Computed values

Formula & Symmetry & Method & Result \\
\hline
AlZn₃Ta₂ & P6₃/mmc & r2SCAN & formation energy -0.26 eV/atom \\
Rb3As5O9 & P31m & r2SCAN & nearest neighbours (As–O) 1.68 Å; nearest neighbours (Rb–O) 2.86 Å \\